C9H7N3OSe (space group P-1, No. 2)
functional: r²SCAN+D3(BJ)
volume per atom: 10.6 Å³/atom